WSSe (P-6m2) (+1.6% biaxial strain in the (0001) plane) was studied in GFN1-xTB (tight binding), where its strain-induced change in total energy equals 6.144 meV per atom and its average in-plane stress (tensile positive) equals 3.322 GPa.
PbSi5C6 (P3m1) (biaxially strained by -0.8% in the (10-10) plane) was studied in DFT-PBEsol, where its strain-induced change in total energy equals 2.399 meV per atom and its average in-plane stress (tensile positive) equals -3.947 GPa.
A freestanding sheet of NbS2 (isotropic in-plane strain of +3%) was studied in PET-OMat-S (machine-learned potential), where its strain-induced change in total energy equals 22.95 meV per atom and its mean in-plane stress (σxx + σyy)/2 (negative in compression) equals 3.483 N/m.
Within DFT-PBE, GaAlSb2 (P3m1) (biaxially strained by -1.5% in the (11-20) plane) is found to have a strain-induced change in total energy of 4.466 meV per atom and an average in-plane stress (tensile positive) of -1.553 GPa.
HgZnTe2 (R3m) (biaxially strained by +2% in the (11-20) plane) was studied in DFT-PBEsol, where its strain-induced change in total energy equals 5.901 meV per atom and its average in-plane stress (tensile positive) equals 1.547 GPa.
Within revPBE, Ga8P5As3 (Pm) (biaxially strained by +0.5% in the (100) plane) is found to have a strain-induced change in total energy of 0.509 meV per atom and an average in-plane stress (tensile positive) of 0.752 GPa.
Within PET-OMAD-S (machine-learned potential), face-centered cubic Pd (uniaxial [111] strain of +1%, laterally clamped) is found to have a strain-induced change in total energy of 1.356 meV per atom and a uniaxial stress σ (positive in tension) of 2.860 GPa.
Within DFT-PBEsol, pyrite-type MgTe2 (Pa-3) (+1.5% biaxial strain in the (111) plane) is found to have a strain-induced change in total energy of 3.049 meV per atom and an average in-plane stress (tensile positive) of 1.127 GPa.
Ba2ZrTiO6 (P4/mmm) (+1% strain applied along the [001] axis) was studied in PET-OMat-S (machine-learned potential), where its strain-induced change in total energy equals 1.026 meV per atom and its uniaxial stress σ (positive in tension) equals 2.283 GPa.
NbZrO4 (P-4m2) (biaxially strained by +2.4% in the (001) plane) was studied in SevenNet-0 (machine-learned potential), where its strain-induced change in total energy equals 16.83 meV per atom and its average in-plane stress (tensile positive) equals 9.744 GPa.
A freestanding sheet of Pt3TeSSe4 (uniaxial strain of +0.8% parallel to the shortest primitive vector) was studied in DFT-PBE, where its strain-induced change in total energy equals 0.439 meV per atom and its uniaxial stress (tension positive) equals 0.520 N/m.
Within MACE-MPA-0 (machine-learned potential), IrMoO5 (Amm2) (biaxially strained by -1.2% in the (001) plane) is found to have a strain-induced change in total energy of 5.125 meV per atom and an average in-plane stress (tensile positive) of -5.143 GPa.
Within MEAM (force field), Pt3Fe (P4/mmm) (+0.8% uniaxial strain along [100]) is found to have a strain-induced change in total energy of 0.389 meV per atom and a uniaxial stress σ (positive in tension) of 1.110 GPa.
Within PET-OMAD-S (machine-learned potential), Hf2Ti2CN3 (Pmm2) (biaxially strained by +1.5% in the (010) plane) is found to have a strain-induced change in total energy of 8.603 meV per atom and an average in-plane stress (tensile positive) of 8.355 GPa.
Within DFT-PBEsol, Ba2ZrPbO6 (P4/mmm) (biaxially strained by -1.2% in the (001) plane) is found to have a strain-induced change in total energy of 4.356 meV per atom and an average in-plane stress (tensile positive) of -3.953 GPa.
SiGe (Imm2) (biaxially strained by -2% in the (001) plane) was studied in SevenNet-0 (machine-learned potential), where its strain-induced change in total energy equals 7.090 meV per atom and its average in-plane stress (tensile positive) equals -2.601 GPa.
Within PET-MAD-S 1.6 (machine-learned potential), L12 LaSn3 (Pm-3m) (+2.25% uniaxial strain along [001]) is found to have a strain-induced change in total energy of 1.849 meV per atom and a uniaxial stress σ (positive in tension) of 0.893 GPa.
Within SevenNet-0+D3(BJ) (machine-learned potential), MoSSe (P-6m2) (+2.25% shear, axes [11-20] and [1-100]) is found to have a strain-induced change in total energy of 1.141 meV per atom and a shear component of the stress tensor of 0.875 GPa.
Within DFT-PBEsol, AlB2P2As (Imm2) (uniaxial [010] strain of -3%, laterally clamped) is found to have a strain-induced change in total energy of 11.07 meV per atom and a uniaxial stress σ (positive in tension) of -8.070 GPa.
Cs2PbSnBr6 (P4/mmm) (biaxially strained by -1.2% in the (110) plane) was studied in PET-OMat-S (machine-learned potential), where its strain-induced change in total energy equals 1.222 meV per atom and its average in-plane stress (tensile positive) equals -0.390 GPa.
A freestanding sheet of PbHfNP (isotropic in-plane strain of -1.5%) was studied in DFT-PBE (remark: doubtful), where its strain-induced change in total energy equals 0.699 meV per atom.
Sc7AlN8 (C2/m) (uniaxial [100] strain of +2.4%, laterally clamped) was studied in SevenNet-0 (machine-learned potential), where its strain-induced change in total energy equals 5.536 meV per atom and its uniaxial stress σ (positive in tension) equals 6.389 GPa.
Zr3N2O3 (Cmcm) (biaxially strained by -1.2% in the (001) plane) was studied in SevenNet-0 (machine-learned potential), where its strain-induced change in total energy equals 3.965 meV per atom and its average in-plane stress (tensile positive) equals -3.602 GPa.
Within DFT-PBE, Ga3AlO6 (Cm) (+1.5% strain applied along the [001] axis) is found to have a strain-induced change in total energy of 1.654 meV per atom and a uniaxial stress σ (positive in tension) of 3.401 GPa.